Calculations on a (11-20)-oriented surface of trigonal Ta<sub>2</sub>Nb<sub>2</sub>CN (No. 156) (7.8 Å film) with r²SCAN yield a surface energy γ of 3.17 J m⁻².

With r²SCAN, we obtain for a (010)-oriented surface of monoclinic K<sub>2</sub>W<sub>2</sub>O<sub>7</sub> (No. 14) (13.7 Å film) a surface energy γ of 0.22 J m⁻².

Calculations on a (110)-oriented surface of cubic RuPtZnAl (No. 216) (8.5 Å film) with rev-vdW-DF2 (remark: doubtful: it includes the strain energy of another functional's geometry) yield a surface energy γ of 2.12 J m⁻².

Calculations on a (0001)-oriented surface of rhombohedral Nb<sub>2</sub>W<sub>5</sub> (No. 166) (19.3 Å film) with r2SCAN+SOC yield a surface energy γ of 3.68 J m⁻².

Calculations on a (001)-oriented surface of cubic PtSbTe (No. 198) (6.5 Å film) with GGA-PBEsol (remark: doubtful: the cells may differ in a second way, such as a distortion that only some of them made, so their differences needn't come from the stated change) yield a surface energy γ of 0.61 J m⁻².

Calculations on the (010) surface of Ca4AuSnN2 (Amm2) (3.5 Å film) with r2SCAN+SOC (remark: doubtful: it includes the strain energy of another functional's geometry) yield a surface energy γ of 0.89 J m⁻².

With r²SCAN, we obtain for a (110)-oriented surface of tetragonal Ru<sub>4</sub>CuAl<sub>5</sub> (No. 83) (9.3 Å film) a surface energy γ of 3.16 J m⁻².

Calculations on a (110)-oriented surface of tetragonal Ti<sub>4</sub>AgAl<sub>5</sub> (No. 123) (6.0 Å film) with EAM (force field) yield a surface energy γ of 1.09 J m⁻².

With DFT-LDA, we obtain for the (001) surface of Ca2NH (Fd-3m) (12.5 Å film) (remark: doubtful: it includes the strain energy of another functional's geometry) a surface energy γ of 0.78 J m⁻².

Calculations on a (010)-oriented surface of monoclinic Ag<sub>2</sub>CdGeSe<sub>3</sub>Te (No. 8) (12.6 Å film) with DFT-LDA (remark: doubtful: it includes the strain energy of another functional's geometry) yield a surface energy γ of 0.49 J m⁻².

With PET-MAD-S 1.6 (machine-learned potential), we obtain for a (110)-oriented surface of tetragonal AuAg<sub>4</sub> (No. 87) (9.1 Å film) a surface energy γ of 1.14 J m⁻².

With HSE, we obtain for a (100)-oriented surface of monoclinic Ag<sub>7</sub>In<sub>3</sub> (No. 12) (14.6 Å film) (remark: doubtful: it includes the strain energy of another functional's geometry) a surface energy γ of 0.77 J m⁻².